With MACE-MPA-0 (machine-learned potential), we obtain for Sr2IrCd2 (space group C2/m) an incompressibility of 35 GPa. Calculations on Ti2Fe3Al (space group P4/mmm) with PET-OMat-S (machine-learned potential) yield an incompressibility of 170 GPa. Calculations on Cr2Ni3Ir3 (space group Fmmm) with PET-OMat-S (machine-learned potential) yield an incompressibility of 243 GPa. Calculations on InAl5PSb5 (space group P3m1) with r2SCAN meta-GGA yield an incompressibility of 57 GPa. Calculations on CsIBr6 (space group C2/m) with DFT (PBEsol) yield an incompressibility of 9 GPa. With MACE-MPA-0 (machine-learned potential), we obtain for Cr3FeS4 (space group I-42m) an incompressibility of 54 GPa. Calculations on EuNi2In2 (space group C2/m) with r2SCAN meta-GGA yield an incompressibility of 71 GPa. With SevenNet-0 (machine-learned potential), we obtain for La4Ni6Au2SiGe7 (space group I-42m) an incompressibility of 110 GPa. With DFT (PBEsol), we obtain for Sc2ZnSnN4 (space group Pm) an incompressibility of 138 GPa. Calculations on MgLa2Te4 (space group R-3m) with PET-MAD-S 1.6+D3(BJ) (machine-learned potential) yield an incompressibility of 37 GPa. Calculations on ordered ZnS0.25Te0.75 (space group R3m) with DFT (PBEsol) yield an incompressibility of 54 GPa. Calculations on CsNa2VSe4 (space group I-42m) with PET-OMat-S+D3(BJ) (machine-learned potential) yield an incompressibility of 22 GPa. With DFT-LDA, we obtain for Sr2IrGe (space group R3m) an incompressibility of 38 GPa. Calculations on Fe3Cu (space group Cmcm) with EAM (force field) yield an incompressibility of 154 GPa. With PET-OMat-S+D3(BJ) (machine-learned potential), we obtain for Sb2TeSeS (space group C2/m) an incompressibility of 31 GPa. With SevenNet-l3i5 (machine-learned potential), we obtain for Fe8Co4SnGe3 (space group P-43m) an incompressibility of 130 GPa. Calculations on MgY2 (space group I4/mmm) (on the lattice of MgLa2) with r2SCAN meta-GGA yield an incompressibility of 27 GPa. With r2SCAN meta-GGA, we obtain for Sc6Cu2ZnAg3 (space group I4mm) an incompressibility of 90 GPa. With PET-OMat-S (machine-learned potential), we obtain for Rh3Al3Si (space group R-3m) an incompressibility of 172 GPa. With PET-MAD-S 1.6 (machine-learned potential), we obtain for Sr2Zn4Ga3Sn (space group P-4m2) an incompressibility of 54 GPa. Calculations on NbNi2Al5 (space group I4/mmm) with DFT (PBEsol) yield an incompressibility of 146 GPa. Calculations on Na2LaYS4 (space group I-4m2) with PET-MAD-S 1.6 (machine-learned potential) yield an incompressibility of 51 GPa. Calculations on AgGaSe2 (space group P-4m2) with vdW-DF3-opt2 yield an incompressibility of 55 GPa. As measured, AgGaSe2 (chalcopyrite, I-42d) has a bulk modulus of 59.8 GPa. With MACE-MPA-0 (machine-learned potential), we obtain for CoNi2 (space group Cmcm) an incompressibility of 221 GPa.